Calculated properties

| Crystal | Case | Method | Ionization energy [eV] |
|---|---|---|---|
| α-Sn(001) surface | slab thickness 11.4 Å, H-passivated | PBE | 4.83 |